Calculated properties

formula  space group  method  remark  energy of mixing from Cs2SeS2 and Cs2SeTe2 in the Cmc21 structure [meV/atom]
Cs<sub>4</sub>Se<sub>2</sub>Te<sub>3</sub>S  P1, no. 1  HSEsol  doubtful: it includes the strain energy of another functional's geometry  11.04